Calculated properties

Crystal  Symmetry  System  Functional  Remark  Result
Co2 Ga1 Zn1  No. 225  -  SOGGA  -  electronic DOS in a window of about ±0.2 eV centered on the Fermi energy 0.599 states/eV per atom; mean Fermi speed 3.544 10⁵ m/s
Ba1 Cu1 La1 Se3  No. 63  fixed BaYCuSe3 cell  HSE06  -  mean NN distance 2.664 Å; mean distance d_avg of the 6 nearest atoms from the La site 2.928 Å
KCuGaBO4  I-4  -  MACE-MPA-0 (machine-learned potential)  -  atomic volume 11.2 Å³/atom
Al1 B2 In1 P1 Sb3  No. 25  -  PET-MAD-S 1.6 (machine-learned potential)  -  bulk elastic modulus 71 GPa
Nb2W3Mo4  P-3m1  +1% biaxial strain in the (0001) plane  r2SCAN  -  atomic volume 16.3 Å³/atom
Li2BaAsP  I4mm  -  PET-MAD-S 1.6 (machine-learned potential)  -  Hill shear modulus 39.95 GPa; Hill-averaged Young's modulus 91.61 GPa; C11 103.7 GPa; C12 24.39 GPa; C13 17.66 GPa; C33 70.09 GPa
Mg1 O4 Sn3  No. 38  [010], [100] shear strain component = +3%  rVV10  -  strain energy 4.056 meV per atom; σ_shear 2.345 GPa
Al2 As3 B2 P1  No. 6  -  PET-OMat-S (machine-learned potential)  -  longitudinal wave velocity of the polycrystalline aggregate 6.636 km/s; polycrystalline shear wave velocity 3.900 km/s; Debye characteristic temperature from elastic data 494.2 K
ScSbNi2O6  R3  -  PBEsol+DMFT  not the ground state  calculated band-gap energy 3.79 eV
Cr3 Ge1  No. 223  -3% equibiaxial strain in (111)  r2SCAN  without LO-TO splitting  top zone-centre optical mode 357 cm^-1
Hf1 N4 Ta1 Ti2  No. 25  -  PBEsol  -  atomic volume 10.1 Å³/atom
Mo1 N3 Y1  No. 40  -  M06-2X  -  calculated band-gap energy 4.83 eV